Simulation summary

Within HSE06+rVV10 on r2SCAN+rVV10 geometries, one In atom on substrate-free monolayer 1H-WSe2 with one vacant W site (remark: the same calculation in r2SCAN+rVV10 missed its lab check) is found to have a binding energy at the global-minimum site with respect to the free atom, positive if bound of 4.97 eV, an ETS (through-sheet penetration, free atom = 0) of -2.79 eV, a most favourable site energy, adatom on the perfect sheet taken as zero of -4.10 eV and an energy relative to an adatom on the pristine sheet at the transition state for passing through of -1.92 eV.
Within r2SCAN+rVV10 on rev-vdW-DF2 geometries, one copper atom on free-standing monolayer 1H-TaS2 with oxygen in place of one sulfur of the upper face (remark: this method missed its lab check; noisy, as this method makes the sheet falsely magnetic) is found to have a binding energy at the global-minimum site with respect to the free atom, positive if bound of 3.41 eV, an ETS (through-sheet penetration, free atom = 0) of -0.48 eV, a most favourable site energy, adatom on the perfect sheet taken as zero of -0.17 eV and an energy relative to an adatom on the pristine sheet at the transition state for passing through of 2.76 eV.
one Rh atom on free-standing graphene with a single C vacancy, at 4% biaxial tension was studied in rev-vdW-DF2 on r2SCAN+rVV10 geometries (remark: the same calculation in r2SCAN+rVV10 missed its lab check), where its binding energy at the global-minimum site with respect to the free atom, positive if bound equals 9.37 eV, its ETS (through-sheet penetration, free atom = 0) equals -7.38 eV, its most favourable site energy, adatom on the perfect sheet taken as zero equals -7.20 eV and its energy relative to an adatom on the pristine sheet at the transition state for passing through equals -5.20 eV.
pristine monolayer hexagonal BN (h-BN), free-standing, with a single iridium atom on it was studied in RPBE on r2SCAN+rVV10 geometries (remark: the same calculation in r2SCAN+rVV10 missed its lab check), where its binding energy at the global-minimum site with respect to the free atom, positive if bound equals 0.23 eV and its ETS (through-sheet penetration, free atom = 0) equals 4.77 eV.
Within r2SCAN+rVV10, Ti adatom on a free-standing 1T-PtSe2 monolayer containing a single top-layer Se vacancy (remark: this method missed its lab check; a lower state that displaces an atom of the sheet isn't counted) is found to have a binding energy at the global-minimum site with respect to the free atom, positive if bound of 6.21 eV and a relative energy of the deepest site (zero: Ti atom in its bulk) of -1.33 eV.
Within PBEsol on rescaled r2SCAN geometries, the substitutional-interstitial Ti-B pair (Ti on the Cu site) in Cu (space group No. 225) (separated by 2.14 Å, 4 host atoms adjacent to both, 5 Cu around B, 108-site supercell) (remark: not checked against measurements; the lone B has another site of nearly the same energy) is found to have a pair binding energy (positive when binding is favorable) of 0.089 eV.
Within rev-vdW-DF2 on r2SCAN+rVV10 geometries, one Hf atom on free-standing monolayer 1H-MoS2 with a 21.8° tilt boundary of pentagons and heptagons, with Mo-Mo bonds (remark: the same calculation in r2SCAN+rVV10 missed its lab check) is found to have a binding energy at the global-minimum site with respect to the free atom, positive if bound of 6.62 eV, an ETS (through-sheet penetration, free atom = 0) of -4.95 eV, a most favourable site energy, adatom on the perfect sheet taken as zero of -4.00 eV and an energy relative to an adatom on the pristine sheet at the transition state for passing through of -2.33 eV.
Within rev-vdW-DF2 on r2SCAN+rVV10 geometries, one Cu atom on free-standing monolayer 1T-SnS2 with one S vacancy in the upper face (remark: the same calculation in r2SCAN+rVV10 missed its lab check) is found to have a binding energy at the global-minimum site with respect to the free atom, positive if bound of 3.63 eV, an ETS (through-sheet penetration, free atom = 0) of -1.68 eV, a most favourable site energy, adatom on the perfect sheet taken as zero of -0.77 eV and an energy relative to an adatom on the pristine sheet at the transition state for passing through of 1.17 eV.
Within r2SCAN+rVV10, one Pb atom on defect-free freestanding single-layer 1H-WSe2 (remark: this method missed its lab check) is found to have a binding energy at the global-minimum site with respect to the free atom, positive if bound of 0.92 eV, an ETS (through-sheet penetration, free atom = 0) of 5.52 eV, a relative energy of the deepest site (zero: Pb atom in its bulk) of 2.18 eV and a transition-state energy of through-layer migration, bulk lead as reference of 8.63 eV.
one Y atom on substrate-free monolayer 1H-TaS2 with one vacant Ta site was studied in r2SCAN+rVV10 on rev-vdW-DF2 geometries (remark: this method missed its lab check; noisy, as this method makes the sheet falsely magnetic), where its binding energy at the global-minimum site with respect to the free atom, positive if bound equals 10.38 eV, its ETS (through-sheet penetration, free atom = 0) equals -8.37 eV, its most favourable site energy, adatom on the perfect sheet taken as zero equals -3.85 eV and its energy relative to an adatom on the pristine sheet at the transition state for passing through equals -1.85 eV.
one Re atom on defect-free freestanding single-layer 1H-WSe2 was studied in r2SCAN+rVV10 (remark: this method missed its lab check; a second code binds it more weakly; a lower state that displaces an atom of the sheet isn't counted), where its binding energy at the global-minimum site with respect to the free atom, positive if bound equals 1.98 eV.
Within rev-vdW-DF2 on r2SCAN+rVV10 geometries, one Ru atom on free-standing pristine monolayer 1H-WSe2, at 4% biaxial tension (remark: the same calculation in r2SCAN+rVV10 missed its lab check) is found to have a binding energy at the global-minimum site with respect to the free atom, positive if bound of 3.65 eV and an ETS (through-sheet penetration, free atom = 0) of -2.48 eV.
Within PBEsol on rescaled r2SCAN geometries, a pair of fluorine and oxygen interstitials in CuAl2 (space group No. 140) (structure: θ phase, supercell: 96 sites, pair distance: 4.47 Å, shared host neighbours: none, F coordination: 2 Al, O coordination: 4 Al) (remark: not checked against measurements) is found to have a pair binding energy (positive when binding is favorable) of 0.032 eV.
Within RPBE on r2SCAN+rVV10 geometries, one Rh atom on free-standing monolayer 1H-WS2 with one W vacancy (remark: the same calculation in r2SCAN+rVV10 missed its lab check) is found to have a binding energy at the global-minimum site with respect to the free atom, positive if bound of 7.63 eV, an ETS (through-sheet penetration, free atom = 0) of -4.18 eV, a most favourable site energy, adatom on the perfect sheet taken as zero of -5.58 eV and an energy relative to an adatom on the pristine sheet at the transition state for passing through of -2.13 eV.
an isolated Bi atom on unsupported graphene with a divacancy whose rim has 4 C sites occupied by N was studied in rev-vdW-DF2 on r2SCAN+rVV10 geometries (remark: the same calculation in r2SCAN+rVV10 missed its lab check), where its binding energy at the global-minimum site with respect to the free atom, positive if bound equals 3.08 eV, its ETS (through-sheet penetration, free atom = 0) equals 0.60 eV, its most favourable site energy, adatom on the perfect sheet taken as zero equals -2.90 eV and its energy relative to an adatom on the pristine sheet at the transition state for passing through equals 0.78 eV.
Within rev-vdW-DF2 on r2SCAN+rVV10 geometries, an isolated Zr atom on unsupported graphene with a divacancy whose rim has 4 C sites occupied by N (remark: the same calculation in r2SCAN+rVV10 missed its lab check) is found to have a binding energy at the global-minimum site with respect to the free atom, positive if bound of 8.94 eV, an ETS (through-sheet penetration, free atom = 0) of -7.56 eV, a most favourable site energy, adatom on the perfect sheet taken as zero of -6.79 eV and an energy relative to an adatom on the pristine sheet at the transition state for passing through of -5.41 eV.
isolated rhodium atom on a free-standing hexagonal BN monolayer with a quadruple vacancy, formed by removing one N atom and the three atoms bonded to it was studied in HSE06+rVV10 on r2SCAN+rVV10 geometries (remark: the same calculation in r2SCAN+rVV10 missed its lab check), where its binding energy at the global-minimum site with respect to the free atom, positive if bound equals 7.10 eV and its most favourable site energy, adatom on the perfect sheet taken as zero equals -6.15 eV.
one Bi atom on free-standing monolayer 1T-HfSe2 with two Se vacancies, one in each face and as close as they can be was studied in RPBE on r2SCAN+rVV10 geometries (remark: the same calculation in r2SCAN+rVV10 missed its lab check; may not be converged; the empty opening is metastable), where its binding energy at the global-minimum site with respect to the free atom, positive if bound equals 2.81 eV, its ETS (through-sheet penetration, free atom = 0) equals -1.26 eV, its most favourable site energy, adatom on the perfect sheet taken as zero equals -2.80 eV and its energy relative to an adatom on the pristine sheet at the transition state for passing through equals -1.25 eV.
Within RPBE on r2SCAN+rVV10 geometries, single Pd atom on freestanding pristine monolayer PtSe2 in the 1T phase (remark: the same calculation in r2SCAN+rVV10 missed its lab check) is found to have a binding energy at the global-minimum site with respect to the free atom, positive if bound of 1.72 eV.
Within HSE06+rVV10 on r2SCAN+rVV10 geometries, one Cr atom on free-standing monolayer 1H-WSe2 with a vacancy of one W and three of its Se neighbours (cut from the upper face) (remark: the same calculation in r2SCAN+rVV10 missed its lab check) is found to have a binding energy at the global-minimum site with respect to the free atom, positive if bound of 3.78 eV, an ETS (through-sheet penetration, free atom = 0) of -3.68 eV, a most favourable site energy, adatom on the perfect sheet taken as zero of -3.03 eV and an energy relative to an adatom on the pristine sheet at the transition state for passing through of -2.93 eV.
Within r2SCAN+rVV10, one W atom on free-standing monolayer 1H-MoSe2 with two Se vacancies, one in each face and as close as they can be (remark: this method missed its lab check) is found to have a binding energy at the global-minimum site with respect to the free atom, positive if bound of 5.49 eV, an ETS (through-sheet penetration, free atom = 0) of -3.14 eV, a relative energy of the deepest site (zero: W atom in its bulk) of 2.87 eV, a transition-state energy of through-layer migration, bulk tungsten as reference of 5.22 eV, a most favourable site energy, adatom on the perfect sheet taken as zero of -3.91 eV and an energy relative to an adatom on the pristine sheet at the transition state for passing through of -1.55 eV.
Within HSE06+rVV10 on r2SCAN+rVV10 geometries, a lone Nb atom on a free-standing graphene membrane with a 21.8° tilt grain boundary consisting of pentagons and heptagons (remark: the same calculation in r2SCAN+rVV10 missed its lab check) is found to have a binding energy at the global-minimum site with respect to the free atom, positive if bound of 2.26 eV, an ETS (through-sheet penetration, free atom = 0) of 2.54 eV, a most favourable site energy, adatom on the perfect sheet taken as zero of -1.06 eV and an energy relative to an adatom on the pristine sheet at the transition state for passing through of 3.74 eV.
Within r2SCAN, the substitutional-interstitial Cu-N pair (Cu on the Al site) in Al (space group No. 225) (separated by 3.38 Å, 2 host atoms adjacent to both, 4 Al around N, 108-site supercell) (remark: not checked against measurements; may not be converged with the k-mesh) is found to have a pair binding energy (positive when binding is favorable) of 0.023 eV.
Within rev-vdW-DF2 on r2SCAN+rVV10 geometries, one titanium atom on free-standing monolayer 1H-MoSe2 with a vacancy of one molybdenum and three of its selenium neighbours (cut from the upper face) (remark: the same calculation in r2SCAN+rVV10 missed its lab check) is found to have a binding energy at the global-minimum site with respect to the free atom, positive if bound of 7.00 eV, an ETS (through-sheet penetration, free atom = 0) of -6.00 eV, a most favourable site energy, adatom on the perfect sheet taken as zero of -4.83 eV and an energy relative to an adatom on the pristine sheet at the transition state for passing through of -3.83 eV.
Within rev-vdW-DF2 on r2SCAN+rVV10 geometries, one Co atom on free-standing monolayer 1H-WSe2 with O in place of one Se of the upper face (remark: the same calculation in r2SCAN+rVV10 missed its lab check) is found to have a binding energy at the global-minimum site with respect to the free atom, positive if bound of 2.22 eV, an ETS (through-sheet penetration, free atom = 0) of -0.53 eV, a most favourable site energy, adatom on the perfect sheet taken as zero of -0.15 eV and an energy relative to an adatom on the pristine sheet at the transition state for passing through of 1.54 eV.
one Mo adatom on unsupported graphene with one missing C atom, under 6% biaxial tension was studied in rev-vdW-DF2 on r2SCAN+rVV10 geometries (remark: the same calculation in r2SCAN+rVV10 missed its lab check), where its binding energy at the global-minimum site with respect to the free atom, positive if bound equals 8.97 eV, its ETS (through-sheet penetration, free atom = 0) equals -7.15 eV, its most favourable site energy, adatom on the perfect sheet taken as zero equals -7.53 eV and its energy relative to an adatom on the pristine sheet at the transition state for passing through equals -5.70 eV.
Within HSE06+rVV10 on r2SCAN+rVV10 geometries, one Fe atom on free-standing graphene with a single C vacancy (remark: the same calculation in r2SCAN+rVV10 missed its lab check) is found to have a binding energy at the global-minimum site with respect to the free atom, positive if bound of 5.65 eV and a most favourable site energy, adatom on the perfect sheet taken as zero of -5.52 eV.
Within HSE06+rVV10 on r2SCAN+rVV10 geometries, V adatom on a free-standing 1T-SnS2 monolayer with a nearest-neighbour S divacancy across the layer, one vacancy in the top and one in the bottom face (remark: the same calculation in r2SCAN+rVV10 missed its lab check; a lower state that displaces an atom of the sheet isn't counted) is found to have a binding energy at the global-minimum site with respect to the free atom, positive if bound of 4.97 eV and a most favourable site energy, adatom on the perfect sheet taken as zero of -0.92 eV.
one Ir atom on free-standing pristine monolayer 1T-HfSe2 was studied in rev-vdW-DF2 on r2SCAN+rVV10 geometries (remark: the same calculation in r2SCAN+rVV10 missed its lab check), where its binding energy at the global-minimum site with respect to the free atom, positive if bound equals 5.39 eV and its ETS (through-sheet penetration, free atom = 0) equals -4.35 eV.
one antimony atom on an unsupported 1H-MoSe2 monolayer with a pair of selenium vacancies stacked directly above one another in the two faces was studied in rev-vdW-DF2 on r2SCAN+rVV10 geometries (remark: the same calculation in r2SCAN+rVV10 missed its lab check), where its binding energy at the global-minimum site with respect to the free atom, positive if bound equals 3.08 eV, its ETS (through-sheet penetration, free atom = 0) equals -0.91 eV, its most favourable site energy, adatom on the perfect sheet taken as zero equals -2.73 eV and its energy relative to an adatom on the pristine sheet at the transition state for passing through equals -0.56 eV.
one Sr atom on free-standing monolayer 1H-MoS2 with a vacancy of one Mo and three of its S neighbours (cut from the upper face) was studied in HSE06+rVV10 on r2SCAN+rVV10 geometries (remark: the same calculation in r2SCAN+rVV10 missed its lab check), where its binding energy at the global-minimum site with respect to the free atom, positive if bound equals 4.37 eV, its ETS (through-sheet penetration, free atom = 0) equals -2.48 eV, its most favourable site energy, adatom on the perfect sheet taken as zero equals -2.73 eV and its energy relative to an adatom on the pristine sheet at the transition state for passing through equals -0.85 eV.
Fe adatom on a free-standing 1H-WSe2 monolayer containing a single top-layer Se vacancy was studied in RPBE on r2SCAN+rVV10 geometries (remark: the same calculation in r2SCAN+rVV10 missed its lab check), where its binding energy at the global-minimum site with respect to the free atom, positive if bound equals 2.96 eV, its ETS (through-sheet penetration, free atom = 0) equals -0.15 eV, its most favourable site energy, adatom on the perfect sheet taken as zero equals -2.13 eV and its energy relative to an adatom on the pristine sheet at the transition state for passing through equals 0.68 eV.